HSE06-D3(BJ)//r²SCAN+rVV10 predicts that the reaction O-H* + Hf(NO3)4 → O-Hf(NO3)3* + HNO3 at a full inhibitor layer of (dimethylamino)trimethylsilane (bound by SiMe3(NMe2) + H* → SiC3H9* + C2H7N; 2.5 per nm²) on a-HfO2 slab with 6.7 surface OH per nm² (supercell area of 1.19 nm²) (remark: not checked against measurements; from a constrained structure, not a true saddle; one patch of a glass that a learned potential made) has a transition-state energy (relative to the separated reactants) of 0.51 eV, an activation barrier (from the adsorbed state) of 1.19 eV and a shift of the transition-state energy by the inhibitor (inhibited less uninhibited surface, each at its best site) of 1.99 eV.
r²SCAN+rVV10 predicts that the reaction Hf(MeCp)2Me2 → C14H19Hf* + H* (by C-H scission; Hf(MeCp)2Me2 = dimethylbis(methylcyclopentadienyl)hafnium) at a full inhibitor layer of butanethiol (bound by BuSH → C4H9S* + ½ H2; 6.1 per nm²), less one molecule per cell, on bare W(110) (1.48 nm² cell) (remark: not checked against measurements; the reference layer relaxed to a lower form) has a transition-state energy (relative to the separated reactants) of 1.72 eV, an activation barrier (from the adsorbed state) of 2.38 eV and a shift of the transition-state energy by the inhibitor (inhibited less uninhibited surface, each at its best site) of 4.32 eV.
optB88-vdW//r²SCAN+rVV10 gives the reaction Ru(PhEt)(Et-chd) → Ru(PhEt)* + Et-chd* (Ru(PhEt)(Et-chd) = (1-ethyl-1,4-cyclohexadiene)(ethylbenzene)ruthenium) at a full inhibitor layer of butanethiol (bound by BuSH → C4H9S* + ½ H2; 6.1 per nm²), less one molecule per cell, on bare Cu(111) (1.48 nm² cell) (remark: not checked against measurements; a surface atom is drawn up, over an unknown barrier; from a constrained structure, not a true saddle; its electronic state is in doubt; the inhibitors move aside, over an unknown barrier) a transition-state energy (relative to the separated reactants) of 2.84 eV, an activation barrier (from the adsorbed state) of 3.75 eV and a shift of the transition-state energy by the inhibitor (inhibited less uninhibited surface, each at its best site) of 3.02 eV.
rev-vdW-DF2//r²SCAN+rVV10 predicts that the reaction Hf(NMe2)4 → Hf(NMe2)3* + NMe2* (Hf(NMe2)4 = tetrakis(dimethylamido)hafnium) at a full inhibitor layer of pentanenitrile (bound by BuCN → C5H8N* + ½ H2; 2.5 per nm²) on Ru(0001) (clean surface) (supercell area of 1.57 nm²) (remark: not checked against measurements; an unconfirmed saddle; the inhibitors move aside, over an unknown barrier) has a transition-state energy (relative to the separated reactants) of 0.88 eV, an activation barrier (from the adsorbed state) of 1.57 eV and a shift of the transition-state energy by the inhibitor (inhibited less uninhibited surface, each at its best site) of 3.44 eV.
rev-vdW-DF2//r²SCAN+rVV10 gives the reaction O-[C3H9Si]* + HfCl4 → O-HfCl3* + [C3H9Si]Cl at a full inhibitor layer of (dimethylamino)trimethylsilane (bound by SiMe3(NMe2) + H* → SiC3H9* + C2H7N; 2.5 per nm²), less one molecule per cell, on hydroxylated SiO2(101) in the α-cristobalite phase with 4.9 single (Q³) silanol sites per nm² (supercell area of 1.63 nm²) (remark: not checked against measurements) a transition-state energy (relative to the separated reactants) of 1.16 eV, an activation barrier (from the adsorbed state) of 2.07 eV, a reaction energy (from the separated reactants to the adsorbed products) of -0.60 eV and a reaction energy (from the separated reactants to the separated products) of -0.03 eV.
rev-vdW-DF2//r²SCAN+rVV10 predicts that the reaction Ru(EtCp)(NC4H4) → C11H12NRu* + H* (by C-H scission, on the surface's metal atoms; Ru(EtCp)(NC4H4) = (ethylcyclopentadienyl)(pyrrolyl)ruthenium) at a full inhibitor layer of aniline (bound by aniline → C6H6N* + ½ H2; 4.5 per nm²) on bare TiN(100) (1.78 nm² cell) (remark: not checked against measurements; from a constrained structure, not a true saddle; the inhibitors move aside, over an unknown barrier) has a transition-state energy (relative to the separated reactants) of 4.36 eV and a shift of the transition-state energy by the inhibitor (inhibited less uninhibited surface, each at its best site) of 4.64 eV.